Calculated properties

ordered Cd0.8Zn0.2O(11-20) in R3m, Cd4ZnO5-terminated, with Cd4ZnO5 beneath by r²SCAN => outward displacement of the outermost Zn atoms relative to the slab centre -0.74 Å